Within r²SCAN+rVV10, a lone Fe ad-atom directly on InAs(110), with no layer in between (remark: the adatom is metastable, as it's lower once it enters or rearranges the surface; it lies within the top layers, so is no ordinary adatom; functionals disagree on its spin) is found to have a nearest As neighbor distance at the minimum-energy binding site of 2.43 Å, a Δz from the clean surface's topmost atom, at the most stable binding site of -0.38 Å, a q_Bader at the most stable adsorption site of 0.49 e and an adatom local spin magnetic moment, magnitude, by Hirshfeld analysis at the energetically most favourable site of 3.23 Bohr magnetons.